CsTlClI (space group P4mm), (110) surface, 7.0 Å film by DFT-PBE => mean NN distance 3.146 Å, separation of the film's two opposite outermost atomic planes 3.543 Å, shortest interatomic distance 2.918 Å
MgH4ZnO4, neutral O vacancy (3-fold site) in a sheet, 20-atom cell by DFT-PBE (remark: doubtful) => electron affinity 1.1 eV
MgZnGe2O6 (space group #8) by DFT-PBEsol => E_mix (ref. MgGeO3 and ZnGeO3, both C2/m) 0.233 meV per atom
Y2TaNbO8 (space group C2), neutral Y vacancy (site 2 of 2), 24-atom cell by TPSS (remark: doubtful: the moment doesn't fit the electron count, so bands are partly filled on this k-mesh) => cell spin magnetic moment 1.826 μ_B, maximum local spin moment 0.469 μ_B
Na3LiAgCl3Br2 (space group #44), (1 0 0) slab, 7.9 Å thick by DFT-PBEsol => theoretical energy band gap 2.4 eV
InGaSe2, V_Se^0 center (next to 3 Ga) in a sheet, 36-atom simulation cell, biaxially strained in-plane by +2% by DFT-PBEsol (remark: doubtful) => VBM depth below vacuum 5.5 eV
Ga4AlAs5 (space group #82), (1 0 0) slab, 18.2 Å thick by DFT-PBEsol (remark: doubtful: it includes the strain energy of another functional's geometry) => surface energy per unit area 1.0 J m⁻²
BaSrCl4 (space group #123), (1 0 1) slab, 8.2 Å thick by DFT-PBEsol => mean NN distance 3.012 Å, separation of the film's two opposite outermost atomic planes 6.276 Å, shortest interatomic distance 2.967 Å
AuCu2 (space group P-3m1), neutral Cu-on-Au antisite, 27-atom cell, Cu-rich by DFT-PBE => defect formation enthalpy ΔHf -0.1 eV
Pb2SnS2Se (space group #8), (0 1 0) slab, 4.3 Å thick by DFT-r2SCAN (remark: doubtful: it includes the strain energy of another functional's geometry) => surface energy per unit area 0.2 J m⁻²
FeCSe3 (space group #167), Al_C center, 1 out of 6 by DFT-PBEsol => ΔE_sub -3.0 eV
orthorhombic calcium hydride, La_Ca center, 1 out of 8 by WC (remark: doubtful) => cell spin magnetic moment 0.303 μ_B, maximum local spin moment 0.049 μ_B
HfZrTiN3 (space group Imm2), (010) surface, 6.7 Å film by DFT-PBE => density of states within about 0.2 eV of the Fermi energy 0.341 states/eV per atom
GaAlO3 (space group #148), Al_Ga^0 center, 40-site supercell, all Δμ = 0 relative to the elemental phases by MACE-MPA-0+D3(BJ) (machine-learned potential) => defect formation enthalpy ΔHf -2.8 eV
In4SbAs3 (space group #215) by DFT-HSE06 (remark: doubtful: it includes the strain energy of another functional's geometry) => E_mix (ref. InSb and InAs, both F-43m) 20.84 meV per atom
Bi2InSbTe3Se3 (space group #8) by DFT (LDA) (remark: doubtful: it includes the strain energy of another functional's geometry) => E_f -0.3 eV atom⁻¹
CdI2-type magnesium bromide, ultrathin sheet, N = 2 layers by PBE+D3(BJ) => electron affinity 2.6 eV
CdPSe3 (space group #148), ultrathin sheet, number of layers: 1 by rev-vdW-DF2 => electron affinity 4.5 eV
CuRh2Se4 (space group I41/amd), neutral Se vacancy, 28-atom cell, from the pure elements by SevenNet-0 (machine-learned potential) => defect formation enthalpy ΔHf 1.3 eV
zinc-blende cadmium telluride, (1 1 0) slab, 6.9 Å thick by DFT-PBEsol => mean NN distance 2.761 Å, separation of the film's two opposite outermost atomic planes 4.957 Å, shortest interatomic distance 2.748 Å
Zr2PtCu, film, in (110) orientation,, roughly 9 angstroms thick by DFT-PBE => vacuum work function 3.7 eV
WMo (space group #65) by revPBE => theoretical energy band gap 0.0 eV
CsSnI2Br perovskite (space group #123) by PET-OMat-S (machine-learned potential) => bulk elastic modulus 17 GPa
ZnS (zinc sulphide), film, in (10-10) orientation,, roughly 13 angstroms thick by HSE06@PBE => theoretical smallest valence-to-conduction band gap at the same k-point 3.302 eV
Ga3P2As (space group #44), (0 1 0) slab, 11.8 Å thick by HSE06@PBE => electron affinity 3.9 eV
fcc cobalt, (1 1 1) slab, 15.9 Å thick by DFT-PBEsol (remark: doubtful) => density of states within about 0.2 eV of the Fermi energy 2.267 states/eV per atom
VPtNi (space group #44) by r2SCAN+SOC => density of states within about 0.2 eV of the Fermi energy 0.800 states/eV per atom, avg. Fermi velocity vF 3.566 10⁵ m/s
GaGeTe (space group R-3m), sheet, 2 layers by r2SCAN+D3(BJ) => VBM depth below vacuum 4.9 eV
BiSbSTe2, ultrathin sheet by DFT-HSE06 => VBM depth below vacuum 5.5 eV
CaNiGeH (space group #129) by DFT-PBEsol => E_f -0.6 eV atom⁻¹
ZrTi2N3 (space group Immm), (010) surface, 8.8 Å film by DFT-r2SCAN => density of states within about 0.2 eV of the Fermi energy 0.459 states/eV per atom
beta-gallium(III) oxide (space group #12), (1 0 0) slab, 6.0 Å thick by PBE0@PBE => VBM depth below vacuum 8.8 eV